First-principles data

Q: What does PET-OMat-S+D3(BJ) (machine-learned potential) give for Ga₂AlTe₃ (C2/m) (+1.2% uniaxial strain parallel to [010])?
A: The energy difference ΔE with respect to the unstrained lattice is 0.772 meV atom⁻¹ and the σ (uniaxial, tension positive) is 0.688 GPa.

Q: What does EAM (force field) give for W₄Mo (Fmmm) (+2.4% uniaxial strain parallel to [010])?
A: The energy difference ΔE with respect to the unstrained lattice is 10.86 meV atom⁻¹ and the σ (uniaxial, tension positive) is 9.175 GPa.

Task: estimate the DFT-PBEsol result for NaIrTe₂ (P6₃/mmc) (under biaxial strain of +1.5% in the (0001) plane, other dimensions fixed).
Answer: energy difference ΔE with respect to the unstrained lattice 5.369 meV atom⁻¹ and mean in-plane normal stress in the tension-positive convention 2.167 GPa

Q: What does DFT-r2SCAN give for c-boron phosphide (-2.4% strain along the [001] axis, no transverse cell relaxation)?
A: The energy difference ΔE with respect to the unstrained lattice is 7.713 meV atom⁻¹ and the σ (uniaxial, tension positive) is -8.902 GPa.

Task: estimate the MACE-MPA-0 (machine-learned potential) result for antiperovskite Ti₃InN (+4.5% uniaxial strain parallel to [001]).
Answer: energy difference ΔE with respect to the unstrained lattice 13.08 meV atom⁻¹ and σ (uniaxial, tension positive) 6.274 GPa

Q: What does CHGNet 0.3.0 (machine-learned potential) give for VFe₃ (Pm-3m) (+1% uniaxial strain parallel to [111])?
A: The energy difference ΔE with respect to the unstrained lattice is 0.746 meV atom⁻¹ and the σ (uniaxial, tension positive) is 1.927 GPa.

Q: What does DFT (LDA) give for Cu2InGaS4 (I-4) (-0.75% uniaxial strain along [110])?
A: The energy difference ΔE with respect to the unstrained lattice is 0.312 meV atom⁻¹ and the σ (uniaxial, tension positive) is -0.701 GPa.

Q: What does DFT (LDA) give for BaCaAs₂ (P-6m2) (-2% uniaxial strain parallel to [1-100])?
A: The energy difference ΔE with respect to the unstrained lattice is 2.096 meV atom⁻¹ and the σ (uniaxial, tension positive) is -1.120 GPa.

Task: estimate the DFT-PBEsol result for Zn₂AlBiO₆ (R3) (under biaxial strain of -2% in the (11-20) plane).
Answer: energy difference ΔE with respect to the unstrained lattice 7.259 meV atom⁻¹ and mean in-plane normal stress in the tension-positive convention -5.541 GPa

Q: What does PET-MAD-S 1.6 (machine-learned potential) give for Na₂NiZnO₄ (P2/m) (-1.2% uniaxial strain parallel to [100])?
A: The energy difference ΔE with respect to the unstrained lattice is 0.903 meV atom⁻¹ and the σ (uniaxial, tension positive) is -2.414 GPa.

Q: What does CHGNet 0.3.0 (machine-learned potential) give for Cr2Mn (Cmcm) (+1.6% biaxial strain in the (010) plane)?
A: The energy difference ΔE with respect to the unstrained lattice is 2.021 meV atom⁻¹ and the mean in-plane normal stress in the tension-positive convention is 1.831 GPa.

Q: What does DFT-r2SCAN give for CsC₂O₂ (C2/m) (+1.2% uniaxial strain parallel to [010])?
A: The energy difference ΔE with respect to the unstrained lattice is 0.225 meV atom⁻¹ and the σ (uniaxial, tension positive) is 0.322 GPa.

Q: What does MACE-MPA-0 (machine-learned potential) give for Mo2RuRh3Si2 (I4mm) (-2.4% uniaxial strain along [110], other dimensions held)?
A: The energy difference ΔE with respect to the unstrained lattice is 12.60 meV atom⁻¹ and the σ (uniaxial, tension positive) is -12.86 GPa.

Task: estimate the MS2 result for CuAu-type InGaAs₂ (+3% uniaxial strain parallel to [001]).
Answer: energy difference ΔE with respect to the unstrained lattice 5.435 meV atom⁻¹ and σ (uniaxial, tension positive) 2.351 GPa

Task: estimate the DFT-PBEsol result for ScGaAlN₃ (I4mm) (under biaxial strain of +4.5% in the (110) plane, other dimensions fixed).
Answer: energy difference ΔE with respect to the unstrained lattice 53.92 meV atom⁻¹ and mean in-plane normal stress in the tension-positive convention 17.22 GPa

Task: estimate the CHGNet 0.3.0+D3(BJ) (machine-learned potential) result for As₂SSe₂ (R-3m) (under biaxial strain of +3% in the (0001) plane, other dimensions fixed).
Answer: energy difference ΔE with respect to the unstrained lattice 8.125 meV atom⁻¹ and mean in-plane normal stress in the tension-positive convention 1.950 GPa

Q: What does DFT-r2SCAN give for BeO2 (Pa-3) (+1% biaxial strain in the (001) plane)?
A: The energy difference ΔE with respect to the unstrained lattice is 1.442 meV atom⁻¹ and the mean in-plane normal stress in the tension-positive convention is 3.460 GPa.

Q: What does rMS-RPBEl give for BeZnSeTe (Pmm2) (+0.5% uniaxial strain along [001])?
A: The energy difference ΔE with respect to the unstrained lattice is 0.134 meV atom⁻¹ and the σ (uniaxial, tension positive) is 0.343 GPa.

Task: estimate the AM05 result for high-pressure clinoenstatite (magnesium metasilicate) (under biaxial strain of -1.5% in the (001) plane).
Answer: energy difference ΔE with respect to the unstrained lattice 3.603 meV atom⁻¹ and mean in-plane normal stress in the tension-positive convention -3.511 GPa

Task: estimate the rigid-ion Morse (force field) result for SrCaO₂ (R-3m) (under biaxial strain of -3% in the (11-20) plane).
Answer: energy difference ΔE with respect to the unstrained lattice 16.16 meV atom⁻¹ and mean in-plane normal stress in the tension-positive convention -5.928 GPa

Q: What does r²SCAN+D3(BJ)-ATM give for CsRbLi₂Zn₂O₄ (C222) (-1% uniaxial strain parallel to [001])?
A: The energy difference ΔE with respect to the unstrained lattice is 0.547 meV atom⁻¹ and the σ (uniaxial, tension positive) is -1.214 GPa.

Q: What does PET-OMat-S (machine-learned potential) give for Rh₁₀SnPb (C2/m) (-2% uniaxial strain parallel to [100])?
A: The energy difference ΔE with respect to the unstrained lattice is 3.618 meV atom⁻¹ and the σ (uniaxial, tension positive) is -3.764 GPa.

Task: estimate the DFT-r2SCAN result for In₃AlAs₂Sb₂ (P3m1) (-1% uniaxial strain parallel to [0001]).
Answer: energy difference ΔE with respect to the unstrained lattice 0.949 meV atom⁻¹ and σ (uniaxial, tension positive) -0.993 GPa

Task: estimate the MACE-MPA-0 (machine-learned potential) result for LaCo₃Pd₂ (Cmmm) (-3% uniaxial strain parallel to [010]).
Answer: energy difference ΔE with respect to the unstrained lattice 5.817 meV atom⁻¹ and σ (uniaxial, tension positive) -3.748 GPa

Task: estimate the PET-OMAD-S (machine-learned potential) result for LiVTe₂ (P6₃/mmc) (under biaxial strain of +2% in the (0001) plane).
Answer: energy difference ΔE with respect to the unstrained lattice 6.032 meV atom⁻¹ and mean in-plane normal stress in the tension-positive convention 2.321 GPa

Task: estimate the optB86b-vdW result for CdMg₄S₄Se (I-4m2) (under biaxial strain of -1.5% in the (110) plane).
Answer: energy difference ΔE with respect to the unstrained lattice 1.755 meV atom⁻¹ and mean in-plane normal stress in the tension-positive convention -0.757 GPa

Q: What does DFT-PBEsol give for Mg₂Pb₃S₅ (R-3m) (+1% uniaxial strain parallel to [1-100])?
A: The energy difference ΔE with respect to the unstrained lattice is 0.479 meV atom⁻¹ and the σ (uniaxial, tension positive) is 0.686 GPa.

Q: What does CHGNet 0.3.0 (machine-learned potential) give for Ti₃MoCuNi (I4/mmm) (under biaxial strain of +2% in the (110) plane)?
A: The energy difference ΔE with respect to the unstrained lattice is 3.368 meV atom⁻¹ and the mean in-plane normal stress in the tension-positive convention is 1.785 GPa.

Task: estimate the DFT-PBEsol result for BaCa₄Te₅ (C2/m) (under biaxial strain of -1.5% in the (001) plane).
Answer: energy difference ΔE with respect to the unstrained lattice 3.660 meV atom⁻¹ and mean in-plane normal stress in the tension-positive convention -1.201 GPa

Q: What does DFT-r2SCAN give for CsRb₂KH₄ (P4/mmm) (under biaxial strain of -4.5% in the (001) plane)?
A: The energy difference ΔE with respect to the unstrained lattice is 12.39 meV atom⁻¹ and the mean in-plane normal stress in the tension-positive convention is -1.779 GPa.

Task: estimate the DFT-r2SCAN result for Mg2PbSiSb4 (I-4) (+0.8% biaxial strain in the (001) plane).
Answer: energy difference ΔE with respect to the unstrained lattice 0.663 meV atom⁻¹ and mean in-plane normal stress in the tension-positive convention 0.396 GPa

Task: estimate the GFN1-xTB (tight binding) result for TiSi₄C₅ (I-4) (under biaxial strain of +3.6% in the (001) plane, other dimensions fixed).
Answer: energy difference ΔE with respect to the unstrained lattice 35.01 meV atom⁻¹ and mean in-plane normal stress in the tension-positive convention 12.79 GPa